First-principles data

Crystal, Symmetry, Theory, Remark, Net magnetic moment [μB/atom]
Zr4Os2In5, Pbam, r²SCAN, -, 0.00
ilmenite-type TlSbO3, R-3, r²SCAN+rVV10, -, 0.00
Fe5Pd, P4/mmm, r²SCAN, the magnetic order is undecided, 2.41
Sc2MgGa2, P4/mbm, r²SCAN, -, 0.00
Ho2SnI2, P-3m1, r²SCAN+rVV10, 4f moments left out, 0.00
Mg4VO5, C2/m, r²SCAN, -, 0.00
ScOs3B4, Cmcm, r²SCAN, -, 0.00
Rb2TeS, Pnma, r²SCAN, -, 0.00